[RPBE] threefold-coordinated Si atom with one dangling bond and three O neighbours, near the interface between SiO2 and Si(110), 4.3 Å into the amorphous SiO2 from interface 2, total charge 0, reaction: Si• + H2 → Si-H + H (remark: one path at one site in one model; the reactants have a lower arrangement; the products have a lower arrangement; the same calculation in HSE06 missed its lab check): ΔE = E_final − E_initial = 0.28 eV
[HSE06] O vacancy near the interface of HfO2/SiO2 on Si(001), 2.6 Å into the amorphous SiO2 from interface 1, the upper (001) face of Si against SiO2, total charge 0, reaction: among the atoms of Si-Si + HF, a step that breaks F-H and forms Hf-O, O-Hf, Si-H and Si-F (remark: one path at one site in one model; the reactants have a lower arrangement; not checked against measurements): ΔE = E_final − E_initial = -3.77 eV
[HISS] Si dangling bond with two C back-bonds and one N back-bond near the nitridated SiO2/4H-SiC(11-20) interface, 0.6 Å into the 4H-SiC from interface 2, total charge 0, reaction: Si• + H2 → Si-H + H (remark: one path at one site in one model; the end was held apart, and is no minimum; the same calculation in HSE06 missed its lab check): ΔE = E_final − E_initial = 0.43 eV
[HISS] As dangling bond backed by one As atom, one Ga atom and one In atom near the Al2O3 interface with the As-terminated (001) face of In0.5Ga0.5As, 1.3 Å into the In0.5Ga0.5As from interface 1, the upper As-terminated (001) face of In0.5Ga0.5As against Al2O3, total charge 0, reaction: As• + H2O → As-OH + H (remark: one path at one site in one model; the released atom ends up bonded, not free; an end point may not be fully relaxed; may include a change elsewhere in the stack; the path dips below its start; not checked against measurements): ΔE = E_final − E_initial = 1.23 eV